NbWS2Se2, sheet, +1.5% biaxial strain in its plane by r2SCAN+rVV10 => near-Fermi-level density of states (DOS, window half-width ≈ 0.2 eV) 0.517 states/eV per atom
BaPbZr2O6 [Pmm2], +1.5% uniaxial strain along [001] by DFT (LDA) => E(ε) − E(0) 1.584 meV/atom, uniaxial stress (+ tensile, − compressive) 2.407 GPa
Ge3 N8 Si3 [C2], -3% biaxial strain in the (001) plane by DFT-PBEsol => m_e* 0.50 mₑ
Bi2 In1 S6 Sb1, two-dimensional crystal by DFT-PBE => direction-averaged hole mass m_h (harmonic mean) 0.924 mₑ
As1 In2 P1 [P-4m2], -0.5% biaxial strain in the (001) plane by GFN1-xTB (tight binding) => E(ε) − E(0) 0.262 meV/atom, direction-averaged in-plane stress σ_ip (positive for tension) -0.312 GPa
Al4 O2 Se1 Te1 [Fmm2] by SCAN (remark: doubtful: it includes the strain energy of another functional's geometry) => heat of formation -1.01 eV atom⁻¹
Al1 Mo1 V1 [I4mm] by LAK => cell volume per atom 15.1 Å³/atom
Al1 Rh2 [I4/mmm] by DFT-PBE => near-Fermi-level density of states (DOS, window half-width ≈ 0.2 eV) 1.179 states/eV per atom, mean Fermi speed 2.934 10⁵ m/s